DFT results

HSE06-D3(BJ)//r2SCAN+rVV10 run on amorphous HfO2 surface bearing 6.7 OH groups per nm², inhibitor layer of aniline (bound by aniline + OH* → C6H6N* + H2O), 1.19 nm² of surface per supercell (remark: r2SCAN+rVV10 missed its lab check on layers' densities and losses; one patch of a glass that a learned potential made; the full layer is unfavourable at 200 °C and 100 Pa) finished: reaction energy per added molecule from 3.3 to 4.2 per nm² = 0.54 eV, reaction energy per added molecule from 4.2 to 5 per nm² = 1.22 eV
CCSD(T)//ωB97X-D3(BJ) run on gas-phase dissociative electron attachment e⁻ + Si(tBu)F2 → Si(tBu)F + F⁻ (remark: not checked against measurements) finished: 0 K thermochemical threshold energy = 1.88 eV
PBEsol on HSE06 geometries run on sinoite (disilicon dinitride oxide), pair made of P on the Si site and a H interstitial, charge +1, spin 1/2, about C1 symmetry, nucleus: Si with 1 O at 1.62 Å and 3 N at 1.72 to 1.74 Å, 2.82 Å from the atom with the most spin (remark: this charge is never the stable one) finished: net unpaired spin inside the atomic Voronoi polyhedron = 0.000 electrons
optB88-vdW//r2SCAN+rVV10 run on amorphous SiO2 surface bearing 4.1 OH groups per nm², reaction imidazole → N2C3H3* + H* (by N-H scission, opening one of the surface's Si-O bonds), 1.45 nm² of surface per supercell (remark: r2SCAN+rVV10 missed its lab check on barriers; one patch of a glass that a learned potential made; the slab has a lower form) finished: E_TS − E_IS, with the adsorbed state as initial state (IS) = 2.28 eV, energy of the transition state with respect to the separated reactants = 0.84 eV